Computed values

Compound & Case & Method & Remark & lg(k_rev/s⁻¹) at 300 °C, site-normalised, unit coverages \\
\hline
SiH3CH3* dissociation to SiH2CH3* and H* on the Co/Si-terminated CoSi(100) surface at a preadsorbed CH3 coverage of 6.8 nm⁻² & surface cell area 1.17 nm² & harmonic transition-state theory on RPBE//rev-vdW-DF2 & the layer rearranges into a higher form than its reference, and a lower one may exist & 10.5 \\
elementary step CH3CH2I* → CH2CH2I* + H* on Br-covered Mo(110) with 5.3 preadsorbed Br atoms per nm² & surface cell area 1.12 nm² & harmonic transition-state theory on r2SCAN+rVV10//rev-vdW-DF2 & the same calculation in rev-vdW-DF2 missed its lab check on clean surfaces' barriers; the layer rearranges into a higher form than its reference, and a lower one may exist; an adsorbed state may be short-lived; the saddle is mainly another motion than the bond's breaking; further bonds break past the saddle & 10.7 \\